DFT results

1. InCr4NiSe8 (space group F-43m): PBEsol (remark: doubtful) E_form -0.44 eV per atom
2. CaSiH6 (space group No. 148): HSE06 crystallographic density Dx 1.622 g cm⁻³, average nearest-neighbor distance ⟨dNN⟩ 1.666 Å, lattice parameter along the a axis 4.562 Å, unit-cell edge length c 12.64 Å, average first-shell bond length around the H site 1.585 Å
3. CGe13Si2 (space group No. 156), ε_biax = -1% in the (0001) plane: GFN1-xTB (tight binding) calculated bandgap 0.00 eV
4. face-centered cubic Al, under +3.38% shear between [001] and [110]: HISS calculated bandgap 0.00 eV; vs experiment: unstrained Al (Fm-3m): band gap 0 eV (a metal, no gap)
5. Y2PdMn3Sn4 (space group P-4m2), on the lattice of Y2PdMn3Ga4: PET-OMat-S (machine-learned potential) (remark: doubtful: it relaxed to a cell whose proportions differ from the given one's by over 8%) stiffness matrix element C11 132.1 GPa, stiffness matrix element C12 143.2 GPa, stiffness matrix element C13 181.2 GPa, stiffness matrix element C33 161.6 GPa, stiffness matrix element C44 34.16 GPa
6. AuRuNiSi3 (space group No. 6): PBEsol E_form -0.36 eV per atom
7. C6H10N4O (space group No. 2), at a pressure of 1 GPa: HSE06+D3 calculated direct band gap 5.122 eV, hole effective mass (harmonic mean over directions) 4.155 m₀
8. LaPtIn4Ga2 (space group No. 123): r2SCAN near-Fermi-level density of states (DOS, window half-width ≈ 0.2 eV) 0.274 states/eV per atom